Calculated properties

Q: What does PBEsol give for the (100) surface of γ-TiCu (P4/nmm) (9.2 Å film)?
A: The work function is 3.7 eV.

Task: estimate the revPBE result for a neutral Cu interstitial in tetragonal PbGeSi14 (P-42m) (32-atom cell).
Answer: computed HOMO-LUMO gap 0.000 eV